Computed values

The band of the rock of CH3 bonded to Si (the higher in wavenumber of 2 such; 2 modes per cell) at the reacting site after the step O-H* + SiMe3(OEt) → O-SiMe2(OEt)* + CH4 on a-SiO₂ terminated by OH at an areal density of 4.1 nm⁻² (in-plane cell area of 1.5 nm²) was studied in PBEsol (remark: not checked against measurements; one small patch, and a learned potential made the glass; the product may have lower forms), where its IR intensity per cell with the field normal to the surface equals 52 km/mol.